compound, case, method, remark, result
bare W(110), "surface W atom (bonded to 10 W, and to Cl of the adsorbate; level with the adsorbate-free surface's top heavy atom; one of 6 alike) beside reacted PCl3 (split into P (on W) and 3 × Cl (on W)), coverage 0.88 per nm²", RPBE ΔSCF on r2SCAN+rVV10 geometries, "its lab check passed, but had no case like this; other products may be lower", "core-level W 4f7/2 binding energy (from the Fermi level, calibrated to one measured line) 31.27 eV; core-level W 4f7/2 binding-energy shift (relative to the substrate's own line) -0.12 eV"
"hydroxylated monoclinic HfO2(-111), with 2.3 terminal OH and 2.3 bridging OH per nm²", "W atom (in C8H19N2OW; bonded to 2 N and O, and to 2 O of the surface) of the adsorbed product of the step O-W(NtBu)2(NMe2)* + H2O → O-W(NtBu)2(OH)* + HNMe2 (earlier: W(NtBu)2(NMe2)2 binds at O-H and loses NMe2 as HNMe2), coverage 0.76 per nm²", PBEsol ΔSCF on r2SCAN+rVV10 geometries, "its lab check passed, but had no case like this; its calibration, in a metal, may not carry over; the product may have lower forms; less sure for a transition metal in a compound", "core-level W 4f7/2 binding energy (from the vacuum level of the adsorbate-free surface, calibrated to one measured line) 38.79 eV"
orthorhombic Hf0.5Zr0.5O2 between W(001) electrodes, W atom (bonded to 1 H at 1.85 Å and 10 W at 2.70 to 3.24 Å; bonded to the added H; 3.1 Å into the electrode from the electrode's outer plane that the polarization points towards) at interstitial H (3.0 Å into the electrode from the electrode's outer plane that the polarization points towards) in a stack, r2SCAN ΔSCF, atoms' shifts narrowly missed their lab check; one small model of the interface, "core-level W 4f7/2 binding energy (from the Fermi level, calibrated to one measured line) 31.06 eV; core-level W 4f binding-energy shift (relative to the mean line inside the electrode without the defect) 0.09 eV"